[r²SCAN on r²SCAN+rVV10 geometries] bare TiSi₂ (001) substrate (C54 phase), F atom (in F3S; bonded to S; F-S 1.73 Å) of reacted SF6 (split into F3S (on Si) and 3 × F (on Ti)), coverage 0.64 × 10¹⁴ cm⁻² (remark: the thin slab distorts; the surface is metastable, as it has a lower form; other products may be lower): Q_Bader of F (ground state) = -0.60 e
[rev-vdW-DF2//r²SCAN+rVV10] surface obtained from bare a-HfO₂ by exchanging 5.0 O per nm² for 2 Br apiece, periodic surface cell, 1.20 nm² in area (remark: a rebuilt layer, which a real surface needn't reach; one patch of a glass that a learned potential made): vacuum level offset between the modified and unmodified surfaces (modified minus unmodified), referenced to the bulk-like region of the slab = 0.98 eV
[r²SCAN with semicore states] amorphous 2:2:1 indium-gallium-zinc oxide, O atom (bonded to 1 In, 1 Ga and 1 Zn at 1.80 to 2.09 Å) (the higher in coupling of 2 such), pristine structure from quench run 4 (remark: such values missed their lab check; a learned potential made the glass): C_Q (e²qQ/h) of ¹⁷O = 4.84 MHz
[LAK on r²SCAN geometries] low-density amorphous InGaZnO₄ (4.75 g/cm³), O atom (bonded to 1 In and 2 Zn; 3.21 Å from the defect) at an O vacancy (charge 0; the missing O was bonded to 3 In; nearest metals In at 1.9 Å, In at 2.0 Å, In at 3.0 Å, Zn at 3.3 Å and In at 3.6 Å) (remark: such values missed their lab check; a learned potential made the glass): C_Q (e²qQ/h) of ¹⁷O = 5.60 MHz
[scalar-relativistic r²SCAN] an isolated pair of neutral Ar and Ni atoms, lowest electronic state found, relative to the separate atoms (remark: not checked against measurements): pair potential V(r) at r = 0.5 Å = 967.7 eV, pair potential V(r) at r = 0.6 Å = 527.9 eV, pair potential V(r) at r = 0.7 Å = 287.6 eV, pair potential V(r) at r = 0.8 Å = 165.0 eV, pair potential V(r) at r = 0.9 Å = 99.82 eV, pair potential V(r) at r = 1 Å = 62.77 eV
[DD-PBE0] diffusion of the As interstitial or interstitialcy along the Σ5 (001) twist grain boundary in diamond-cubic Si, with charge 0 (remark: not checked against measurements): activation energy for migration along [310] = 1.91 eV, activation energy for migration along [1̄30] = 1.95 eV, lowest-direction migration energy relative to bulk = 1.70 eV, migration barrier in the easiest direction minus the bulk's, plus the segregation energy = -0.26 eV
[r²SCAN] non-crystalline In-Zn oxide of metal composition In:Zn = 5:1, O atom (bonded to 3 In; 3.58 Å from the defect) at an O vacancy (charge +2; the missing O was bonded to 4 In; nearest metals In at 2.1 Å, In at 2.2 Å, In at 2.4 Å, In at 2.8 Å and In at 3.6 Å) (remark: not checked against measurements; a learned potential made the glass; without the cell's charged background, about 0.2 eV higher per unit of positive charge; with the core hole its sign may differ): initial-state O 1s binding energy relative to the average for oxygen in the defect-free film = -0.29 eV, O 1s binding energy shift without final-state effects, relative to the same atom in the absence of the defect = -0.17 eV
[scalar-relativistic CCSD(T)] isolated neutral Zr–In diatomic system, most stable electronic state found, E = 0 for the dissociated atoms (remark: not checked against measurements): pair potential V(r) at r = 0.3 Å = 11479.7 eV, pair potential V(r) at r = 0.35 Å = 7897.3 eV, pair potential V(r) at r = 1.1 Å = 148.9 eV, pair potential V(r) at r = 1.2 Å = 100.3 eV, pair potential V(r) at r = 1.3 Å = 68.45 eV, pair potential V(r) at r = 1.4 Å = 47.00 eV
[r²SCAN ΔSCF on HSE06 geometries] polar-face SiO₂/4H-SiC interface model 4, C atom (bonded to 3 Si at 1.78 to 1.79 Å; 2.1 Å from the defect's centre; 3.1 Å into the 4H-SiC from the interface at the C face (000-1) of 4H-SiC) at a Si vacancy (charge -3; spin moment 1 μB; 3.9 Å into the 4H-SiC from the interface at the C face (000-1) of 4H-SiC) in a stack (remark: atoms' shifts narrowly missed their lab check; one small model of the interface; the mean of any spin-split line): C 1s core-level shift relative to the same atom in the defect-free structure = -3.06 eV
[r²SCAN on PBEsol geometries] WC [P6̄m2, #187], random distribution of Si on the W sublattice, 6% of W sites, equivalent to 2.9 per 100 total lattice sites: N(EF) = 0.21 states/(eV atom)
[LAK] skutterudite LaOs₄As₁₂, r2SCAN-relaxed structure: Sharvin conductance per unit area through the (001) plane = 0.221 ×10¹⁵ S/m², Sharvin conductance per unit area through the (110) plane = 0.226 ×10¹⁵ S/m², Sharvin conductance per unit area through the (111) plane = 0.236 ×10¹⁵ S/m²
[rev-vdW-DF2//r²SCAN+rVV10] bare Cu(111), reaction [C11H19O2]* + Ru(tmm)(CO)3 → [C11H19O2]Ru(tmm)(CO)2* + CO (Ru(tmm)(CO)3 = tricarbonyl(trimethylenemethane)ruthenium) at a full inhibitor layer of 2,2,6,6-tetramethyl-3,5-heptanedione (enol) (bound by Hthd → C11H19O2* + ½ H2; 1.3 per nm²), 1.48 nm² cell (remark: not checked against measurements): energy change of reaction from isolated reactants to adsorbed products = 0.83 eV, energy of the separated products relative to the separated reactants = 1.29 eV
[PBEsol ΔSCF on r²SCAN+rVV10 geometries] OH-terminated α-cristobalite SiO₂(101) bearing 4.9 single Si–OH groups per square nanometer, C atom (in C6H20HfLaN3O2; bonded to 3 H, N and La) of the adsorbed product of the step La-O-H* + Hf(NMe2)4 → La-O-Hf(NMe2)3* + HNMe2 (earlier: LaCp3 binds at O-H and loses Cp as CpH, then H2O replaces the grafted group's Cp with OH, releasing CpH (twice)), coverage 0.61 × 10¹⁴ cm⁻² (remark: not checked against measurements; the product may have lower forms; less sure, as electrons probably drifted into a level that the hole pulls down): C 1s CLS vs. the C site with one N and 3 H as bonded neighbours in gas-phase TDMAHf = 0.69 eV
[B2GP-PLYP-D3(BJ)//ωB97X-D3(BJ)] the gas-phase dissociative ionization e⁻ + Si(vinyl)4 → Si(vinyl)3⁺ + C2H3 + 2 e⁻ (remark: not checked against measurements): thermochemical threshold Eth(0 K) = 10.03 eV
[LAK on r²SCAN geometries] amorphous In-Ga-Zn oxide (In:Ga:Zn = 4:2:3), O atom (bonded to 3 In and 1 Zn; 3.79 Å from the defect) at an O vacancy (charge +2; the missing O was bonded to 1 In, 1 Ga and 1 Zn; nearest metals Zn at 2.1 Å, Ga at 2.4 Å, In at 2.5 Å, In at 3.0 Å and Zn at 3.0 Å) (remark: such values missed their lab check; a learned potential made the glass): C_Q (e²qQ/h) of ¹⁷O = 3.72 MHz
[r²SCAN+rVV10] 4H-SiC(0001), with one H on each top Si atom, after adsorbing 6.1 HF per nm², 0.98 nm² cell (remark: a rebuilt layer, which a real surface needn't reach; on the hexagonally stacked one of this polytype's two terraces): number of cleaved back bonds in the supercell = 6
[ωB97X-D3(BJ)] gaseous GaH3(NCMe)⁻, doublet, anion of: (acetonitrile)trihydridogallium: Hirshfeld charge on Ga = 0.15 e, Hirshfeld charge per terminal H on the central Ga atom = -0.21 e, Hirshfeld charge on the acetonitrile ligand = -0.51 e, Hirshfeld ρs(Ga) = 0.06, Hirshfeld spin population of each monatomic H ligand on the central Ga = 0.01, Hirshfeld spin population on the acetonitrile ligand = 0.93
[r²SCAN+rVV10] rocksalt-structured ZnO with substitutional Mg at a cation fraction of 66.7%, fully relaxed Mg₃₂Zn₁₆O₄₈ supercell, one special quasi-random structure: Bader charge of Zn (average) = 1.31 e, Bader charge of Mg (average) = 1.75 e, Bader charge of O (average) = -1.60 e
[ωB97M-V//ωB97X-D3(BJ)] the gas-phase dissociation SiOCl2⁺ → SiCl2⁺ + O (remark: not checked against measurements): dissociation energy at 0 K = 4.37 eV
[DD-r²SCAN] cubic In₂O₃, Bi-on-In substitution, minimum-energy configuration at every charge state (remark: not checked against measurements): lowest principal elastic dipole moment at charge 0 (positive sign: defect expands the lattice) = 8.8 eV, second-largest principal component of the elastic dipole tensor for charge state 0 (positive if the defect expands the lattice) = 11.2 eV, largest principal value of the elastic dipole tensor in charge state 0 (positive for lattice expansion) = 12.6 eV
[r²SCAN with semicore states] amorphous 1:3:2 indium-gallium-zinc oxide, Ga atom (bonded to 4 O at 1.81 to 1.92 Å) (the higher in coupling of 2 such), pristine structure from quench run 5 (remark: such values missed their lab check; a learned potential made the glass): nuclear quadrupole coupling constant C_Q of ⁷¹Ga = 20.8 MHz
[r²SCAN ΔSCF] O-enriched TiN(001)/monoclinic ZrO₂(010)/TiN(001) heterostructure (O excess of 5.5 nm⁻²), Ti atom (bonded to 2 O at 1.95 to 2.23 Å and 4 N at 1.97 to 2.19 Å; 3.1 Å from the defect's centre; in the electrode's outer plane) at Al on N's site (2.0 Å into the monoclinic ZrO2(010) from the electrode's outer plane) in a stack (remark: atoms' shifts narrowly missed their lab check; one small model of the interface; includes a wider rearrangement of the stack; atoms move off their sites): Ti 2p core-level shift relative to the same atom in the defect-free structure = -0.49 eV
[RPBE//rev-vdW-DF2] reaction SiH4* → SiH3* + H* on Si-terminated ZrSi2(021) (axes c < a < b) (remark: DFT didn't follow the whole path; the reactant is unbound in this method, so this means little): reaction barrier measured from the adsorbed reactant = 0.27 eV
[PBE0-D3(BJ)/SMD//B3LYP-D4 with 12 explicit outer waters] the aqueous equilibrium [Zn(H2O)6]²⁺ + C4H4O5²⁻ ⇌ [Zn(C4H4O5)(H2O)5] + H2O, ligand, in any protonation state: L-malate (remark: the same calculation in ωB97M-V/SMD missed its lab check; the method's mean absolute error on like measurements is 2.2 log units): log10 of the association constant at 25 °C = 7.2